Simulation summary

compound & symmetry & method & result \\
\hline
C13H12CrO5 & P-1 & r2SCAN+rVV10 & density of states effective mass for electrons 9.2 mₑ; N$_{c}$ at 300 K 7e+20 cm^-3; spacing of the two lowest CBs 0.00 eV; density of states effective mass of holes 31 mₑ; valence-band effective DOS at 300 K 4.3e+21 cm^-3; energy separation between the two highest valence bands 0.00 eV \\
BaY2TiN4 & Cmcm & r²SCAN & density of states effective mass for electrons 0.87 mₑ; N$_{c}$ at 300 K 2e+19 cm^-3; spacing of the two lowest CBs 0.63 eV; m$_{h}$ 1.0 mₑ; density of states effective mass of holes 1.1 mₑ; valence-band effective DOS at 300 K 2.7e+19 cm^-3 \\
Lu(SeO3)Cl & Pnma & r²SCAN & density of states effective mass for electrons 11 mₑ; N$_{c}$ at 300 K 9.3e+20 cm^-3; spacing of the two lowest CBs 0.00 eV; m$_{h}$ 3.3 mₑ; density of states effective mass of holes 6.8 mₑ; valence-band effective DOS at 300 K 4.5e+20 cm^-3 \\
TlGd(PO4)2 & I-4m2 & r²SCAN & density of states effective mass for electrons 0.54 mₑ; N$_{c}$ at 300 K 9.9e+18 cm^-3; energy offset of the next same-spin conduction band 2.98 eV; energy offset to the CBM of the other spin channel 0.00 eV; m$_{h}$ 3.7 mₑ; density of states effective mass of holes 4.3 mₑ \\